At the r2SCAN+rVV10 shifted to the HSE06 gap level, FrSbS2 [C2/c] shows a static index of refraction (electronic only) of 2.23, an optical permittivity ε_opt of 4.97, a n(589 nm) of 2.39, a Δn(λ → ∞) of 0.499, a birefringence at 589 nm of 0.677 and a photon energy at which the direct absorption coefficient reaches 1 μm⁻¹ of 2.80 eV.

According to r2SCAN shifted to the HSE06 gap, β-Ba(OH)2 has a static index of refraction (electronic only) of 1.70, an optical permittivity ε_opt of 2.90, a n(589 nm) of 1.72, a Δn(λ → ∞) of 0.009, a birefringence at 589 nm of 0.010 and a reciprocal dispersive power of 55.

According to r2SCAN+rVV10 shifted to the HSE06 gap, C17H14O3 [Cmc21] has a static index of refraction (electronic only) of 1.84, an optical permittivity ε_opt of 3.39, a n(589 nm) of 1.91, a Δn(λ → ∞) of 0.430, a birefringence at 589 nm of 0.526 and a reciprocal dispersive power of 15.

According to r2SCAN+rVV10 shifted to the HSE06 gap, LiCuIn2Se4 [I-4] has a static index of refraction (electronic only) of 2.62, an optical permittivity ε_opt of 6.85, a n(589 nm) of 2.90, a Δn(λ → ∞) of 0.047, a birefringence at 589 nm of 0.081 and a photon energy at which the direct absorption coefficient reaches 1 μm⁻¹ of 1.58 eV.

According to r2SCAN shifted to the HSE06 gap, PbPu(HF2)2F4 [C2/m] has a static index of refraction (electronic only) of 1.58, an optical permittivity ε_opt of 2.49, a n(589 nm) of 1.60, a Δn(λ → ∞) of 0.059, a birefringence at 589 nm of 0.064 and a reciprocal dispersive power of 43.

At the r2SCAN+rVV10 shifted to the HSE06 gap level, AgCuBr2 [Cm] shows a static index of refraction (electronic only) of 2.07, an optical permittivity ε_opt of 4.27, a n(589 nm) of 2.15, a Δn(λ → ∞) of 0.066, a birefringence at 589 nm of 0.078 and a photon energy at which the direct absorption coefficient reaches 1 μm⁻¹ of 2.66 eV.

At the r2SCAN+rVV10 shifted to the HSE06 gap level, Cs2TlAg3Cl6 [P4/mmm] shows a static index of refraction (electronic only) of 1.81, an optical permittivity ε_opt of 3.27, a n(589 nm) of 1.86, a Δn(λ → ∞) of 0.010, a birefringence at 589 nm of 0.009 and a photon energy at which the direct absorption coefficient reaches 1 μm⁻¹ of 3.82 eV.

At the r2SCAN+U shifted to the HSE06 gap level, MgFe2O4 [Fd-3m] shows a static index of refraction (electronic only) of 2.05, an optical permittivity ε_opt of 4.19, a n(589 nm) of 2.13, a reciprocal dispersive power of 16, a photon energy at which the direct absorption coefficient reaches 1 μm⁻¹ of 3.13 eV and a calculated offset of the absorption onset above the band gap of 0.20 eV. Experimentally, it has a refractive index of 2.38 (spinel, at 589 nm).